Computed values

CdSe in F-43m; RPBE; lattice constant a: 6.284 Å; vs experimental value: a = 6.05 Å (cubic, 300 K)
ruthenium monosilicide (RuSi) in No. 221, uniaxial deformation normal to the (110) planes, Poisson effect suppressed; r2SCAN (remark: past the first instability in r2SCAN); strain energy (at 9% tensile strain): 104.8 meV/atom; strain energy (at 12% tensile strain): 173.2 meV/atom; strain energy (at 15% tensile strain): 250.6 meV/atom; strain energy (at 18% tensile strain): 332.9 meV/atom; strain energy (at 21% tensile strain): 417.4 meV/atom; strain energy (at 24% tensile strain): 502.1 meV/atom